Simulation summary

PBEsol gives C2SiTi(10-10) surface (space group No. 186) (8.4-Å-thick slab) a theoretical band gap of 0.63 eV.
SCAN predicts that a thin film exposing the (110) face of indium monoarsenide (with a thickness of about 11 Å) has a theoretical minimum direct band gap of 0.865 eV.
PBE gives C5SiTa6 (space group No. 12) a lattice parameter a of 10.24 Å, a unit cell dimension b of 4.611 Å, a c of 6.516 Å, a ρ_calc of 13.36 g/cm³, an average nearest-neighbor distance of 2.225 Å and a conventional unit cell angle β of 108.5 °.
SevenNet-0 (machine-learned potential) gives Ni4Pd(100) surface (space group No. 12) (7.2-Å-thick slab) a γ_surf of 1.61 J/m^2.
LDA gives ordered Sn0.5Si0.5O2(100) surface (space group No. 113) (9.1-Å-thick slab) an ionization potential (IP) of 7.60 eV.
AM05 gives dinickel boride (space group No. 140) an average DOS within approximately ±0.4 eV of the Fermi level of 0.614 states/eV per atom.
LDA predicts that AlGaInN3 (space group No. 8) (remark: doubtful: it includes the strain energy of another functional's geometry) has a formation energy from the elements of -1.00 eV/atom.
rev-vdW-DF2 predicts that P substituting for S (next to 3 Mo) in TaMoS2Te2 (space group P3m1) (1 in 8) (remark: doubtful: the cells may differ in a second way, such as a distortion that only some of them made, so their differences needn't come from the stated change) has an average DOS within approximately ±0.4 eV of the Fermi level of 0.442 states/eV per atom.
LDA gives hexagonal close-packed germanium an average DOS within approximately ±0.2 eV of the Fermi level of 0.419 states/eV per atom and a mean Fermi speed of 14.56 10⁵ m/s.
PBEsol gives Al2CoRu(110) surface (space group No. 225) (4.1-Å-thick slab) an average nearest-neighbor distance of 2.519 Å, a slab thickness between the outermost nuclei of 2.444 Å and a minimum atomic pair distance r_min of 2.513 Å.
vdW-DF-C09 gives the point defect F_i[0] in silicon(IV) oxide (space group No. 1) (supercell of 24 atoms, under oxygen-rich conditions) (remark: doubtful: it includes the strain energy of another functional's geometry) an energy of formation of 0.01 eV.
LDA predicts that CdAlGaSe4 (space group I-4) has a second-order elastic constant C33 of 58.67 GPa, a second-order elastic constant C44 of 33.57 GPa, a highest Γ-point phonon frequency of the simulation cell of 365.7 cm-1, a Poisson's ratio ν_H in the Hill approximation of 0.271, a polycrystalline longitudinal sound velocity of 3.767 km/s and an isotropic aggregate V_S of 2.111 km/s.
PBEsol predicts that a neutral S-on-Sn antisite (next to 5 S and 1 Te) in Sn4S7Te (space group R3m) (24-atom cell, from the pure elements) (remark: doubtful) has an energy of formation of 2.31 eV.
PBE predicts that the point defect La_Sr in Cu2O3Sr (space group No. 59) (sublattice concentration 1/8) has a lattice parameter a of 4.003 Å, a unit cell dimension b of 11.56 Å, a c of 3.553 Å, a doped-site bond distance d_avg, averaged over the 8 nearest neighbours of 2.576 Å and a relative change in mean atomic volume of -0.132 %.
PBE gives a neutral Mg-on-Zn antisite (site 2 of 2) in MgZnO2 (space group P3m1) (32-atom cell, from the pure elements) an energy of formation of -2.48 eV.
HSE03 predicts that the point defect Sn_Sb in a sheet of BiSbTe3 (sublattice concentration 1/4) (remark: doubtful: a missing or small moment may come from starting with too little spin, or none) has a M_tot per cell of 0.000 μB and a maximum atom-resolved spin moment of 0.000 μB.